Computed values

With r2SCAN-L, we obtain for Sr$_{2}$PdNiAs$_{4}$ in Pm a DOS near E$_{F}$ (about ±0.4 eV) of 0.409 states/eV per atom.